compound & space group & functional & result \\
\hline
tetragonal Sc$_2$IrO$_6$ & P4$_2$/mnm & r2SCAN meta-GGA & volume per atom 11.7 Å3/atom \\
rhombohedral ScZr$_7$Ru & R3 & r2SCAN meta-GGA & total magnetic moment per atom 0.00 μ_B/atom \\
DyCu2Al3 & P6/mmm & r2SCAN meta-GGA & ρ$_{ph}$(300 K) along the best-conducting direction (r2SCAN) 14.43 uOhm cm; r2SCAN electrical resistivity anisotropy ratio (max/min) 1.05; resistivity due to phonon scattering at 77 K, calculated with Ziman's formula 2.53 uOhm cm; r2SCAN relative temperature coefficient of the electron-phonon resistivity, d(ln ρ)/dT, at 300 K 0.365 % per K; τ$_{Drude}$ (300 K, r2SCAN) 16.0 fs; ħω_p (r²SCAN) 4.54 eV \\
monoclinic Cs$_2$Cd$_5$SnSe$_8$ & C2/c & r2SCAN meta-GGA & calculated VBM–CBM gap 1.41 eV \\